First-principles data

Task: estimate the r²SCAN+U result for KLi3Fe(C2O4)3 (C2/c).
Answer: elastic stiffness C44 10.4 GPa, elastic stiffness C55 9.4 GPa, elastic stiffness C66 6.3 GPa, elastic stiffness C15 0.6 GPa, elastic stiffness C25 0.3 GPa and elastic stiffness C35 1.4 GPa

Task: estimate the DFT (r2SCAN) result for Ga2 Ir1 Y2 (C2/m, no. 12).
Answer: elastic stiffness C46 2.4 GPa

Task: estimate the r²SCAN+rVV10 shifted to the HSE06 gap result for Ca2 P1 Rb2 Sb1 (P4mm, no. 99).
Answer: static index of refraction (electronic only) 2.39, optical permittivity ε$_{opt}$ 5.72, n at 589 nm 2.78, Δn(λ → ∞) 0.003, optical anisotropy Δn (589 nm) 0.034 and direct-transition absorption onset at α = 1 × 10⁴ cm⁻¹ 2.34 eV

Task: estimate the hybrid DFT (HSE06) result for Au1 Cs3 K2 Sb2 (R-3m, no. 166).
Answer: calculated E$_{g}$^dir 2.01 eV, calculated band-gap energy (incl. SOC) 1.61 eV and calculated smallest direct gap including spin–orbit coupling (SOC) 1.71 eV

Task: estimate the DFT (r2SCAN) result for Fe4Ni7Rh (P-1).
Answer: d ln M/d ln V 0.62 and bulk modulus under hydrostatic loading 199 GPa

Q: What does DFT (r2SCAN) give for Cu1 Hf1 Sn1 Zn1 (Pmmm, no. 47)?
A: The unscreened intraband plasma energy is 5.14 eV, the lowest unscreened intraband plasma energy over electric-field directions is 5.01 eV, the lowest bulk plasmon energy is 15.24 eV, the opaque-surface solar absorptance α$_{sol}$ is 46 %, the luminous transmittance of a 10 nm thick film is 21 % and the width of the hyperbolic frequency range is 0.00 eV.

Q: What does DFT (r2SCAN) give for Sc2MgRu (P4/mmm) (remark: metallic, and in good metals electrons carry most of the heat)?
A: The ratio of bulk to shear moduli (K/G) is 1.74, the longitudinal sound velocity is 5.42 km s⁻¹, the v$_{t}$ is 3.09 km s⁻¹, the mean sound velocity v$_{m}$ is 3.44 km s⁻¹, the T$_{Debye}$ is 375 K and the minimum phonon thermal conductivity is 0.87 W/mK.

Task: estimate the DFT (r2SCAN) result for Sc2NiAu (Fm-3m).
Answer: reflectivity (450 nm) 37 %, reflectivity (550 nm) 40 %, reflectivity (633 nm) 40 % and reflectivity (650 nm) 40 %

Q: What does DFT (r2SCAN) give for Ga3 Ni4 (R-3, no. 148)?
A: The colour parameter L* is 74, the a* is 3, the color parameter b* is 9 and the CIELAB chroma is 9.

Task: estimate the DFT (r2SCAN) result for Ir1 Pd1 Ti1 (Cmcm, no. 63).
Answer: D(E$_{F}$) 0.66 per eV per atom

Task: estimate the DFT (r2SCAN) result for the 121Sb Mössbauer spectrum of Rh5 Sb3 Y2 (Cmc2$_{1}$, no. 36).
Answer: mean isomer shift δ with respect to InSb 2.52 mm/s

Q: What does DFT (r2SCAN) give for Ba2 Bi1 O6 Pd1 (C2/m, no. 12)?
A: The elastic stiffness C46 is 8.3 GPa.